Simulation summary

We ran r²SCAN on Hf3CS3 in P21/m and found that its occupation n_5d per Hf atom is 2.8, its occupation n_2p per C atom is 3.4, its band center ε_2p − EF of occupied C states is -4.01 eV, its occupation n_3p per S atom is 4.6 and its band center ε_3p − EF of occupied S states is -4.22 eV.
When rhombohedral FeK2O6Te in #166 is calculated with HSE, the calculated smallest valence-to-conduction band separation at the same k-point is 0.12 eV.
We ran r2SCAN+U on trigonal CrO6SbSn in #163 and found that its dE_g/dP is 36.8 meV/GPa, its calculated V(dE_g/dV) is -7.64 eV, its calculated hydrostatic deformation potential of the lowest direct gap (dE/d ln V) is -7.78 eV, its fractional change in magnetic moment per fractional change in volume is 0.12 and its bulk modulus is 208 GPa.
When tetragonal K3O8Ta in #121 is calculated with r²SCAN, the nearest-neighbour spacing d(O–O) is 1.49 Å, the nearest-neighbour bond length d(Ta–O) is 2.00 Å and the nearest-neighbour bond length d(K–O) is 2.67 Å.
We ran r²SCAN on orthorhombic CaCuSr in #63 and found that its compression modulus is 22 GPa.
When La3Si2O8Cl in C2/c is calculated with r²SCAN, the occupation n_5d per La atom is 1.1, the occupied La 5d band centre relative to the VBM is -2.32 eV, the occupation n_4f per La atom is 0.2, the occupied La 4f band centre relative to the VBM is -1.41 eV, the occupation n_3p per Si atom is 0.8 and the occupied Si 3p band centre relative to the VBM is -3.43 eV.
We ran r²SCAN on monoclinic Fe2NbSb2Ta in #6 and found that its energy separation between the two highest valence bands is 0.00 eV.
When tetragonal AgAs4Ca2Cu3 in #115 is calculated with r²SCAN, the dip position in the reflection spectrum is 620 nm and the R at the reflectance dip is 33 %.
When trigonal Co2Ni7 in #162 is calculated with r²SCAN, the density of states at the Fermi energy is 0.97 per eV per atom.
We ran r2SCAN+U on monoclinic Bi5O12V2 in #5 and found that its occupation n_2p per O atom is 4.9 and its occupied O 2p band centre relative to the VBM is -3.28 eV.
When orthorhombic AlCu6Mg5 in #71 is calculated with r²SCAN, the volume per atom is 14.8 A^3/atom.
We ran r²SCAN on rhombohedral AlMg2O6Sb in #146 and found that its compression modulus is 194 GPa.
When CaScPdPt in F-43m is calculated with r²SCAN, the ωp is 5.91 eV, the vF,rms is 7.07 ×10⁵ m/s and the ρ·λ is 10.3 ×10⁻¹⁶ Ω m².
We ran r2SCAN shifted to the HSE06 gap on Ag2TiTe3O12 in C2/m and found that its refractive index in the long-wavelength limit is 1.96, its high-frequency dielectric constant ε∞ is 3.83, its optical constant n at 589 nm is 2.02, its Δn (long-wavelength limit) is 0.087, its birefringence at 589 nm is 0.110 and its direct absorption onset at α = 1 μm⁻¹ is 3.19 eV.
When orthorhombic AlGe3Tb2 in #62 is calculated with r²SCAN, the principal EFG component Vzz at the Al site is 0.98 ×10²¹ V/m², the ηQ(Al) is 0.06, the absolute value of the nuclear quadrupole coupling constant of aluminum is 3.48 MHz and the position of the highest-frequency peak in the aluminum NQR spectrum is 1.04 MHz.
When K2TlI3 in Immm is calculated with r2SCAN shifted to the HSE06 gap + SOC, the refractive index at 589 nm for light polarized along a is 2.03, the refractive index along the b axis at 589 nm is 2.11 and the refractive index n in the crystallographic c direction at λ = 589 nm is 2.03.
When triclinic BH3O3 is calculated with r2SCAN+rVV10, the dE_g/dP is 149 meV/GPa, the calculated V(dE_g/dV) is -2.15 eV, the calculated hydrostatic deformation potential of the lowest direct gap (dE/d ln V) is -1.73 eV and the bulk modulus is 14.4 GPa.
When orthorhombic BiCuO3 in #62 is calculated with r2SCAN shifted to the HSE06 gap, the calculated E_onset − Eg is 0.06 eV, the direct absorption onset at α = 10 μm⁻¹ is 1.70 eV, the linear absorption coefficient (direct transitions, 589 nm) is 16 per μm and the maximum theoretical PV efficiency for a 0.5-micrometer-thick absorber (direct absorption only) is 28.5 %.
We ran HSE on Hf3Ni2Pd2P4 in Pm and found that its calculated band gap with SOC is 0.00 eV.
We ran r²SCAN on L12 HfPt3 and found that its density of states at the Fermi energy is 0.048 per eV per atom.
We ran r2SCAN+U shifted to the HSE06 gap on monoclinic BeCrKO3 in #11 and found that its direct absorption onset at α = 1 μm⁻¹ is 4.94 eV, its calculated E_onset − Eg is 0.07 eV, its direct absorption onset at α = 10 μm⁻¹ is 5.30 eV, its linear absorption coefficient (direct transitions, 589 nm) is 0.00 per μm and its maximum theoretical PV efficiency for a 0.5-micrometer-thick absorber (direct absorption only) is 0.0 %.
When trigonal Au7Ga12Sr2 in #147 is calculated with r²SCAN, the average partial charge on strontium by Bader partitioning is 1.44 e, the average partial charge on gold by Bader partitioning is -1.13 e and the average partial charge on gallium by Bader partitioning is 0.42 e.
We ran r²SCAN on orthorhombic In2Sr3Zn9 in #71 and found that its ωp is 4.33 eV, its vF,rms is 5.85 ×10⁵ m/s, its ρ·λ is 16.7 ×10⁻¹⁶ Ω m², its lowest plasma frequency ωp is 4.03 eV, its max. plasma freq. is 4.65 eV and its ρ0λ along the best axis is 15.2 ×10⁻¹⁶ Ω m².
When orthorhombic Al2MgPd in #63 is calculated with r²SCAN, the Bader volume averaged over Mg sites is 6.4 Å^3, the Bader volume averaged over Pd sites is 34.7 Å^3 and the Bader volume averaged over Al sites is 13.7 Å^3.
We ran r2SCAN+rVV10 on triclinic Ga2MnSe3Te in #1 and found that its mean Mn spin magnetic moment including the spin polarization it induces is 5 μB.
When orthorhombic Fe5LaP3 in #63 is calculated with r²SCAN, the La 5d partial density of states at the Fermi level per eV per La atom is 0.31, the La 4f partial density of states at the Fermi level per eV per La atom is 0.11, the Fe 3d partial density of states at the Fermi level per eV per Fe atom is 0.62 and the P 3p partial density of states at the Fermi level per eV per P atom is 0.26.
When monoclinic Ir2NiZn in #8 is calculated with r²SCAN, the calculated band gap with SOC is 0.00 eV.
When rhombohedral Pu3Rb3SnTe8 in #166 is calculated with r2SCAN+rVV10, the Pu 6d partial density of states at the Fermi level per eV per Pu atom is 0.10, the Pu 5f partial density of states at the Fermi level per eV per Pu atom is 2.59, the Sn 5s partial density of states at the Fermi level per eV per Sn atom is 0.27, the Sn 5p partial density of states at the Fermi level per eV per Sn atom is 0.031, the Te 5s partial density of states at the Fermi level per eV per Te atom is 0.002 and the Te 5p partial density of states at the Fermi level per eV per Te atom is 0.11.
We ran r2SCAN+rVV10 on monoclinic Ce2Na3Se6U in #12 and found that its ΔEf is -1.82 eV per atom.
When triclinic C13H13NO3S in #2 is calculated with r2SCAN+rVV10, the effective mass of electrons at an angle of 21° to [1−10] is 2.6 m0, the effective mass of electrons at an angle of 16° to [110] is 5.4 m0 and the effective electron mass at 7° to the ab-plane normal is 13 m0.
When AgAlTeSe in Cc is calculated with r2SCAN+rVV10, the nearest-neighbour bond length d(Al–Se) is 2.40 Å, the nearest-neighbour bond length d(Al–Te) is 2.61 Å and the nearest-neighbour bond length d(Ag–Se) is 2.65 Å.
When Rb3YbV2O8 in P-3m1 is calculated with r²SCAN, the hole effective mass in the ab plane is 9.6 m0.